S substituting for Ni at the Σ5 (210)[001] symmetric tilt grain boundary in CsCl-type NiAl, one solute atom per 0.73 nm²
functional: PBEsol
remark: not checked against measurements
energy of the solute at its most stable segregation site minus that on a substitutional site in bulk NiAl: -1.33 eV